| compound | symmetry | case | method | remark | result |
|---|---|---|---|---|---|
| BaPbRhGe2 | Fmm2 | - | WC | - | DOS within ~0.4 eV of E_F 0.431 states/eV per atom |
| GdSi | Pnma | - | DFT (r2SCAN) | - | DOS within ~0.2 eV of E_F 0.598 states/eV per atom; spin polarization near the Fermi level -35.68 %; highest spin magnetic moment among all atomic sites 7.307 μ_B |
| Sc4VFe3O12 | P-1 | - | DFT (r2SCAN) | - | DOS within ~0.4 eV of E_F 0.311 states/eV per atom; spin polarization near the Fermi level -38.76 %; highest spin magnetic moment among all atomic sites 3.927 μ_B; formation energy referenced to the Pnma phases of ScVO3 and ScFeO3 -1.692 meV/atom |
| Pd2CuIn (100) | I4/mmm | 10.1-Å-thick slab | DFT-PBEsol | doubtful | work function φ 4.6 eV |
| B2 ScPd | - | silver dopant on a palladium site (Ag_Pd), 12.5% Ag substitution | EV93 | doubtful | DOS within ~0.4 eV of E_F 0.738 states/eV per atom |
| BaCoTe2O8 | C2/m | - | HISS | - | electron effective mass m* 0.53 m₀ |
| NiAu5In4 (010) | C2/m | 8.0-Å-thick slab | hybrid DFT (HSE06) | doubtful: it includes the strain energy of another functional's geometry | surface energy per unit area 0.7 J m-2 |
| Pd2AgZn | P4/mmm | neutral Ag vacancy, 32-atom cell | AM05 | - | DOS within ~0.4 eV of E_F 0.258 states/eV per atom |